{"compound": "CCHCHCCCHC* → CHCHCCCHC* + C* on Ir(211)", "method": "r2SCAN+rVV10//rev-vdW-DF2", "remark": "the same calculation in rev-vdW-DF2 missed its lab check", "barrier height from the adsorbed reactant to the transition state [eV]": 1.14}
{"compound": "CoCl2* → CoCl* + Cl* on Co/Si-terminated CoSi(100)", "method": "RPBE//rev-vdW-DF2", "barrier height from the adsorbed reactant to the transition state [eV]": 0.50, "transition-state energy relative to the gas-phase reactant [eV]": -2.11}